Computed values

Calculations on C6H10Cl2N4 (P21/c) with r2SCAN+rVV10 yield a formation energy per atom of -0.28 eV/atom.
Calculations on Ag6ZnAl5 (C2/m) with r2SCAN meta-GGA yield a formation energy per atom of -0.01 eV/atom.